CH2F2 on amorphous Al2O3 with 7.2 OH/nm², associative (non-dissociative) adsorption at 0.90 nm⁻² / r²SCAN+rVV10 (remark: one small patch, and a learned potential made the glass; the surface is metastable, as it has a lower form) / shortest F-Al bond length between adsorbate and surface 2.16 angstrom / largest change in d(C–F) from the free to the adsorbed molecule 0.045 angstrom / largest change in d(C–H) from the free to the adsorbed molecule -0.004 angstrom